Calculated properties

NaLi2LaP2 [P-3m1] by DFT (r2SCAN) -> calculated band gap 1.05 eV